Computed values

HSE06 run on orthorhombic BiNi3O6 (Cmcm) finished: calculated minimum vertical gap between the valence and conduction bands = 1.19 eV
r²SCAN+D4 run on triclinic (NS2Cl4)2(SO4) (P1) finished: net magnetic moment μ = 0.0 Bohr magnetons per atom
r²SCAN+rVV10 run on tetragonal CsAgCd2Te3 (P4_2/mmc) finished: formation energy from the elements = -0.6 eV atom⁻¹
HSE06 run on rhombohedral rubidium germyl (R3m) finished: calculated minimum vertical gap between the valence and conduction bands = 2.79 eV
PBEsol run on ScPtSi (P-62m), compare: structure finished: band gap calculated with the PBEsol functional = 0.00 eV
r²SCAN run on hexagonal MnBe2 (P6_3/mmc) finished: crystallographic density Dx = 4.32 g/cm^3, formation energy ΔEcp relative to the most competing phases = -116 meV/atom, E_coh per atom = 3.85 eV atom⁻¹, electronic DOS g(EF) = 0.19 per eV per atom [expt.: density = 4.494 g/cm³ (X-ray density)]
r²SCAN+U run on CrVO3F (Amm2) finished: formation energy ΔEcp relative to the most competing phases = -2 meV/atom
r²SCAN run on orthorhombic LaMgAl2 (Cmcm) finished: formation energy from the elements = -0.3 eV atom⁻¹
r²SCAN+U run on monoclinic CoS2O7 (C2) finished: formation energy from the elements = -1.4 eV atom⁻¹
r²SCAN run on ZrCu2P2 (P-3m1) finished: rigidity modulus = 69 GPa, Young's modulus (Y) = 177 GPa
r²SCAN+rVV10 run on Be2OF2 (Cmc21) finished: atomic volume = 8 Å³/atom
r²SCAN run on monoclinic Sr2BC2N2(CN) (Cm) finished: atomic volume = 17 Å³/atom